Calculated properties

stannite Cu₂CdSiTe₄ [I4̄2m] by DFT (r2SCAN) -> volume 28.0 Å³/atom
CuPt-type In₀.₅Ga₀.₅P by derived from a search for surface states (r²SCAN+rVV10) (remark: may differ on a face or cut of like energy) -> share of the crystal's semilocal gap that the face keeps 100 %
chalcopyrite MgSnAs₂, (110) surface by DFT (r2SCAN) -> adsorption energy of whole H2 in r2SCAN -0.10 eV
orthorhombic Hf-Zr-Ir compound HfZrIr [Fmmm], (100) surface by DFT (r2SCAN) -> surface energy 1.97 J/m2
tetragonal Fe-In compound Fe₄In [I4/m] by DFT (r2SCAN) -> energy of formation 0.15 eV/atom
CdZn2Te2S [Cmc21] by hybrid DFT (HSE06) -> computed least direct gap 2.21 eV
triclinic K₂GeSe₃ [P1̄] by DFT (r2SCAN) -> bulk modulus 15 GPa
cubic Sc-Ni-Ir compound Sc₄Ni₃Ir [Im3̄m], (111) surface, NM calculation by DFT (r2SCAN) -> surface energy 1.80 J/m2
rhombohedral Zr₆ON [R3̄], (101̄1) surface by DFT (r2SCAN) -> surface energy 1.91 J/m2
La2Ir2O7 [Fd-3m], neutral O vacancy, O-rich by DFT (PBEsol) -> defect formation energy 3.98 eV
orthorhombic samarium tantalum oxide (Sm₃TaO₇) [Cmcm], (110) surface by DFT (r2SCAN) -> surface energy 1.18 J/m2
monoclinic titanium molybdenum boride (Ti₃MoB₄) [Pm] by DFT (r2SCAN) -> elongation of the equilibrium shape 1.03, flatness of the equilibrium shape 1.015, mean surface energy of the equilibrium shape 3.28 J/m², formation energy of a 5 nm particle -0.615 eV per atom, sphericity of the equilibrium shape 0.95
tetragonal Dy-Hg-Bi compound Dy₅Hg₂Bi [I4/mcm] by r²SCAN, for its lowest face -> surface energy 0.88 J/m², work function 3.56 eV
Zn3BeSe4 [P-43m], Fe on Zn's site by r²SCAN, against HSE06's band edges -> defect's donor level, below the conduction-band bottom 2.25 eV, defect's acceptor level, above the valence-band top 2.48 eV, defect's deepest level, from the nearer band edge 0.74 eV
wolframite-type MnMoO₄ by r²SCAN+U+rVV10 -> net moment 0.00 μB/atom
monoclinic Cu₂CdGeTeS₃ [Cm], Li substitutional on Cd (Li_Cd) by a hydrogen-like model (on r²SCAN's band mass) (remark: a hydrogen-like estimate) -> defect's acceptor level, above the valence-band top 0.05 eV, defect's deepest level, from the nearer band edge 0.05 eV